Crystal	Method	Result
silicon under +0.36% strain with aluminum impurities at a concentration of 3×10¹⁶/cm³	VASP (r²SCAN)	Eb 40.6 meV; root mean square (RMS) radius 2.65 nm; carrier freezeout temperature (Tfo) 127 K
Ga-doped Si (2×10¹³ cm⁻³) under +0.38% strain	effective-mass theory with HSE06 parameters and dopant level	Eb 45.2 meV
GaAs with 1×10¹³ cm⁻³ Ge at +0.44% strain	VASP (r²SCAN)	Eb 26.4 meV; root mean square (RMS) radius 3.65 nm; carrier freezeout temperature (Tfo) 34.6 K
Cd-doped InP (1×10¹³ cm⁻³) under +0.58% strain	VASP (r²SCAN)	Eb 42.3 meV; root mean square (RMS) radius 2.41 nm; carrier freezeout temperature (Tfo) 49.2 K